{"formula": "Ba2Mn2Sb3Bi", "sg": "Immm", "xc": "DFT (PBE)", "lattice constant a [Å]": 4.489, "lattice constant b [Å]": 4.561, "lattice constant c [Å]": 24.48, "density [g/cm³]": 6.355, "mean distance to the nearest neighbour [Å]": 3.077, "shortest distance from Sb to its first shell of neighbours [Å]": 2.741}
{"formula": "F₄MnSn", "sg": "No. 15", "xc": "PBE+U", "formation energy [eV/atom]": -2.69}
{"formula": "BGaN₂", "sg": "No. 156", "case": "(0001) biaxial strain, ε = -0.8%", "xc": "DFT (r2SCAN)", "volume [Å³/atom]": 8.5}
{"formula": "cubic perovskite CdF₃K", "xc": "HSE06@PBE", "theoretical smallest direct gap [eV]": 6.699}